Simulation summary

| Crystal | Symmetry | Case | Theory | Antimony isomer shift referenced to InSb [mm/s] | Sb quadrupole coupling constant [mm/s] | zz component of the Sb electric-field-gradient tensor in its principal axis system [×10²¹ V/m²] | η of the EFG at Sb |
|---|---|---|---|---|---|---|---|
| LaHfSb | I4/mmm | 121Sb Mössbauer spectrum | r²SCAN+rVV10 | 1.82 | -0.97 | 2.21 | 0.00 |
| Ag2CuSbSe4 | I-42m | 121Sb Mössbauer spectrum | r²SCAN+rVV10 | -1.13 | -0.31 | 0.71 | 0.00 |
| RaSr$_{2}$Sb$_{2}$ | P$\bar{3}$m1, trigonal | Sb-121 Moessbauer spectrometry | r²SCAN+rVV10 | 1.32 | -0.86 | 1.97 | 0.00 |
| Ca$_{2}$MgSbO$_{6}$ | P2$_{1}$/c, monoclinic | Sb-121 Moessbauer spectrometry | DFT (r2SCAN) | 8.57 | 0.65 | -1.49 | 0.33 |
| MgPaSbO$_{6}$ | P$\bar{3}$1c, trigonal | Sb-121 Moessbauer spectrometry | DFT (r2SCAN) | 8.30 | -0.84 | 1.91 | 0.00 |
| Ba3CaSb2O6 | P-3m1 | 121Sb Mössbauer spectrum | DFT (r2SCAN) | 0.98 | 9.11 | -20.8 | 0.00 |
| YTiSbO6 | P-31c | 121Sb Mössbauer spectrum | DFT (r2SCAN) | 8.28 | -1.16 | 2.64 | 0.00 |
| Ag$_{6}$InSb | P4/mmm, tetragonal | Sb-121 Moessbauer spectrometry | DFT (r2SCAN) | -1.26 | -1.24 | 2.83 | 0.00 |
| NaCa$_{2}$SbCl$_{8}$ | P2/m, monoclinic | Sb-121 Moessbauer spectrometry | r²SCAN+rVV10 | -10.86 | -2.80 | 6.40 | 0.05 |
| PrMo2SbO9 | C2/c | 121Sb Mössbauer spectrum | DFT (r2SCAN) | -3.77 | 17.60 | -40.1 | 0.04 |
| ordered Cs$_{1.5}$Na$_{0.5}$Sb | C2/c, monoclinic | Sb-121 Moessbauer spectrometry | r²SCAN+rVV10 | 0.40 | -19.22 | 43.8 | 0.18 |
| RhSbS$_{3}$ | Pnma, orthorhombic | Sb-121 Moessbauer spectrometry | DFT (r2SCAN) | -5.41 | 10.84 | -24.7 | 0.14 |